With RPBE//rev-vdW-DF2, we obtain for the reaction CH3OH* → CH3O* + H* on Ru(0001) precovered with 9.8 CO per nm² (1.02 nm² cell) (remark: not checked against measurements) a ΔE of reaction with adsorbates at infinite separation of -0.18 eV.
Calculations on the reaction HCOOH* → HCO* + OH* on Ir(100) with r²SCAN+rVV10//rev-vdW-DF2 (remark: not checked against measurements) yield a ΔE of reaction with adsorbates at infinite separation of -0.94 eV.
Calculations on the reaction AlCpI* → Al(Cp)* + I* on Al/Cu-terminated θ-CuAl2(101) with r²SCAN+rVV10//rev-vdW-DF2 (remark: this method puts whole depositions too far uphill) yield a ΔE of reaction with adsorbates at infinite separation of -0.38 eV.
With RPBE//r²SCAN+rVV10, we obtain for the reaction Hf(NMe2)4 → Hf(NMe2)3* + NMe2* (dissociative adsorption) on adsorbate-free rutile SnO2(110) (1.29 nm² surface cell) (remark: not checked against measurements; charge probably enters the slab's conduction band, so it's sensitive to the k-mesh and method; sensitive to the slab's thickness) an energy change from the separated reactants to the product, at the best site located of -1.15 eV.
Calculations on the HI* + O* → OH* + I* step on the Si-terminated (110) facet of Mo5Si3 with r²SCAN+rVV10//rev-vdW-DF2 (remark: not checked against measurements) yield a ΔE of reaction with adsorbates at infinite separation of -1.34 eV.
Calculations on the reaction CoCp(CO)2 → Co(C5H5)(CO)* + CO* (dissociative adsorption) on bare Cu(110) surface (1.08 nm² surface cell) with rev-vdW-DF2//r²SCAN+rVV10 (remark: not checked against measurements) yield a reaction energy from separated reactants to product of -1.57 eV and an energy change from the separated reactants to the product, at the best site located of -1.69 eV.
With r²SCAN+rVV10//rev-vdW-DF2, we obtain for the dissociation of adsorbed SiH3I into adsorbed SiH2I and H on Ni/Si-terminated NiSi(010) (b < a < c setting) (remark: not checked against measurements) a ΔE of reaction with adsorbates at infinite separation of -0.58 eV.
Calculations on the reaction Ti-O + NH3 → Ti-NH2 + H-O of one molecule with one Ti-O bond in TiSi2O6 glass (breaking one 1.82 Å bond, chosen for its low saddle-point energy, between an attacked Ti with 4 O ligands and a leaving O linking 2 Ti at an angle of 131°) with rev-vdW-DF2 on r²SCAN+rVV10 geometries (remark: the same calculation in r2SCAN+rVV10 missed its lab check on reaction energies; a learned potential made the glass; other bonds change too; the search is unsure in glasses with a metal) yield an overall reaction energy from the free gas molecule and guest-free glass to the product (negative if downhill) of -0.11 eV.
Calculations on the elementary step SiH2I2* → SiHI2* + H* on the Co/Si-terminated CoSi(100) surface precovered by 1.3 iPr-amd nm⁻² (1.56 nm² cell, iPr-amd: N,N'-diisopropylacetamidinate) with rev-vdW-DF2 (remark: not checked against measurements; a bond is so stretched that an adsorbate may be little more than its pieces) yield a ΔE of reaction with adsorbates at infinite separation of -0.60 eV.
With r²SCAN+rVV10//rev-vdW-DF2, we obtain for the reaction Al(CH3)3F* + RuF4* → Al(CH3)2F* + Ru(CH3)F4* on Al/Ru-terminated RuAl(110) (remark: this method puts whole depositions too far uphill; a bond is so stretched that an adsorbate may be little more than its pieces; the energy of spin polarization is rev-vdW-DF2's; the slab's lower magnetic state isn't used) a ΔE of reaction with adsorbates at infinite separation of -0.68 eV.
With optB88-vdW//rev-vdW-DF2, we obtain for the reaction Si2Cl6* → 2 SiCl3* on Sc/Si-terminated ScSi(010) (axes c < a < b) (remark: not checked against measurements) a ΔE of reaction with adsorbates at infinite separation of -0.86 eV.
With rev-vdW-DF2 on r²SCAN+rVV10 geometries, we obtain for the reaction Si-O + HCl → Si-Cl + H-O of one molecule with one Si-O bond in amorphous SiO2 of low density (at one 1.64 Å bond picked for a low product, with the attacked Si bonded to 4 O, and the leaving O to 2 Si at an angle of 134° to the bond) (remark: the same calculation in r2SCAN+rVV10 missed its lab check on reaction energies; the glass is a bond-switching model) an overall reaction energy from the free gas molecule and guest-free glass to the product (negative if downhill) of -0.08 eV.